Calculated properties

transition-state theory on rev-vdW-DF2//r2SCAN+rVV10 (no better than guessing on published processes) gives the initial uptake of dicarbonyl(methylcyclopentadienyl)(nitrosyl)molybdenum after the inhibitor acetic acid (100 Pa; a layer with a one-molecule gap in each cell wherever it stays) on uncovered Mo(110) vs. NH2/NH-terminated amorphous Si3N4 (4.3 and 4.3 per nm² respectively) (precursor at 10 Pa) (remark: this method missed its lab check on sticking probabilities; first steps on ideal surfaces, not a film's selectivity; one patch of a glass that a learned potential made; the slab has a lower form; this approach missed its lab check on selectivity) a log10 of the ratio of the uptake rate on Mo(110) to that on Si3N4 at 150 °C of 16.9.